monoclinic CuAu8Ge2 (C2/m, monoclinic) was studied in r2SCAN+SOC, where its DOS within ~0.4 eV of EF equals 0.295 states/eV per atom. Within MACE-MPA-0 (machine-learned potential), Ba4AsSe2 (Cmcm) is found to have a Hill shear modulus of 10.06 GPa, a Young's modulus E in the Hill approximation of 27.34 GPa, a νH of 0.359, a polycrystalline longitudinal sound velocity of 3.129 km/s, a transverse acoustic velocity vT in polycrystalline form of 1.467 km/s and a Debye temperature from elastic wave velocities of 144.1 K. Within HSE06, the (100) surface of SrRuSi3 (I4mm) (4.2 Å film) is found to have a WF of 3.72 eV. Within HSE06, the tetragonal ordered Mg0.2Zn0.8Se (100) surface (I-4, tetragonal) (18.0 Å film) is found to have a calculated bandgap energy of 2.02 eV. Within TM, the tetragonal HgBaAsF (100) surface (P4/nmm, tetragonal) (4.4 Å film) is found to have an electron affinity χ of 3.16 eV. Within HSEsol, the orthorhombic CuSc2S (001) surface (Cmcm, orthorhombic) (11.2 Å film) is found to have a calculated bandgap energy of 0.00 eV. Within LAK, a neutral vacant chromium site in cubic Cr4TaTi (F-43m, cubic) (24-atom cell) is found to have a DOS within ~0.4 eV of EF of 0.722 states/eV per atom. Iron substituting for aluminum (6-fold site) in trigonal Al3Pt2 (P-3m1, trigonal) (1 in 18) was studied in r2SCAN, where its ΔE_sub equals 1.80 eV. Cr substituting for Ga in zinc-blende GaN (F-43m) (12.5% Cr) was studied in DD-RSH-CAM, where its M_tot per cell equals 3 Bohr magnetons and its largest single-site spin moment (m_max) equals 3.160 Bohr magnetons. monoclinic AuCu3Pd (Cm, monoclinic) was studied in PET-OMAD-S (machine-learned potential), where its ΔEf equals -0.09 eV per atom. La4Al2O (I4/mmm) was studied in r2SCAN+D3(BJ), where its ΔEf equals -1.04 eV per atom. orthorhombic PdCu5TiY (Pmm2, orthorhombic) was studied in MS-PBEl (remark: doubtful: it includes the strain energy of another functional's geometry), where its ΔEf equals -0.25 eV per atom. Within N12-SX, the tetragonal Cu2AgPSe4 (100) surface (I-42m, tetragonal) (8.6 Å film) is found to have a calculated bandgap energy of 1.58 eV. Within PET-OMat-S (machine-learned potential), hexagonal Mo2HfN3 (P6322, hexagonal) is found to have a lowest optical phonon frequency at Γ (imaginary shown as negative) of 126.1 cm-1. the hexagonal PtRu (11-20) surface (P-6m2, hexagonal) (8.2 Å film) was studied in LDA, where its WF equals 5.33 eV. the monoclinic WTi4 (010) surface (P21/m, monoclinic) (6.9 Å film) was studied in r2SCAN, where its average nearest-neighbor distance ⟨dNN⟩ equals 2.621 Å, its slab thickness d between the centres of the outermost atoms equals 4.982 Å and its closest atom–atom distance equals 2.489 Å. tetragonal RuCoSrGe2 (I-4m2, tetragonal) was studied in r2SCAN, where its DOS within ~0.2 eV of EF equals 0.498 states/eV per atom. Within HISS, the orthorhombic GaY2Te (001) surface (Cmcm, orthorhombic) (10.3 Å film) is found to have a DOS within ~0.2 eV of EF of 0.543 states/eV per atom. the trigonal ordered NaNbSe1.5S0.5 (11-20) surface (P3m1, trigonal) (8.7 Å film) was studied in HISS, where its ionization energy equals 4.92 eV. The (010) surface of Fe4Co (Fmmm) (7.9 Å film) was studied in r2SCAN, where its DOS within ~0.2 eV of EF equals 0.731 states/eV per atom, its electron spin polarization in an energy window around EF equals -61.87 % and its largest single-site spin moment (m_max) equals 3.027 Bohr magnetons. The (010) surface of HCdOF (Pmn21) (11.0 Å film) was studied in HSE06, where its ionization energy equals 8.00 eV. Within r2SCAN, monoclinic Ni2La2O5 (C2/c, monoclinic) is found to have a largest single-site spin moment (m_max) of 1.591 Bohr magnetons. Gold substituting for tin in orthorhombic ordered AgSn0.5Si0.5Te2 (Fmm2, orthorhombic) (1 in 4) was studied in PBEsol (remark: doubtful), where its ΔE_sub equals 0.39 eV. Within HSEsol, the (001) surface of CoPSe (P213) (11.0 Å film) is found to have a calculated lowest direct bandgap of 0.984 eV. cubic IrAsTe (P213, cubic) was studied in HISS, where its calculated lowest direct bandgap equals 2.344 eV. Fluorine substituting for oxygen (site 3 of 3) in monoclinic Sc6O5 (C2/m, monoclinic) (1 in 15) was studied in PBEsol, where its ΔE_sub equals 2.18 eV. Lead substituting for magnesium in tetragonal Al3Pt4MgCa2 (P-4m2, tetragonal) (1 in 4) was studied in vdW-DF2, where its DOS within ~0.4 eV of EF equals 0.496 states/eV per atom. Within PBEsol, Tl substituting for In (9-fold site) in La3NiIn5 (P31m) (1 in 15) is found to have a DOS within ~0.4 eV of EF of 0.609 states/eV per atom. Lead substituting for indium (6-fold site) in orthorhombic In2MgO4 (Imma, orthorhombic) (1 in 8) was studied in r2SCAN+rVV10 (remark: doubtful: it includes the strain energy of another functional's geometry), where its ΔE_sub equals 2.72 eV. Within PBEsol, ruthenium substituting for rhenium in tetragonal ReSTe (I-4m2, tetragonal) (1 in 8) (remark: doubtful: the cell isn't fully relaxed) is found to have a ΔE_sub of 0.66 eV. Within PBEsol, hafnium substituting for titanium in tetragonal Al2Ni2RhIrTi2 (P-4m2, tetragonal) (1 in 8) is found to have a ΔE_sub of 0.08 eV. Aluminum substituting for nickel in tetragonal Ni2NbSi2 (I4/mmm, tetragonal) (1 in 10) was studied in r2SCAN+rVV10, where its DOS within ~0.4 eV of EF equals 0.395 states/eV per atom.